{"compound": "triclinic Li₅Cu₃O₆", "space_group": "No. 1", "method": "r²SCAN", "magnetic moment per atom [μB/atom]": 0.00}
{"compound": "Ag2HgAuCl6", "space_group": "P1", "method": "r²SCAN+rVV10", "magnetic moment per atom [μB/atom]": 0.00}
{"compound": "tetragonal NpRh₂Si₂", "space_group": "No. 139", "method": "r²SCAN", "magnetic moment per atom [μB/atom]": 0.00}
{"compound": "monoclinic Li₂CuHgF₆", "space_group": "No. 14", "method": "r²SCAN", "magnetic moment per atom [μB/atom]": 0.00}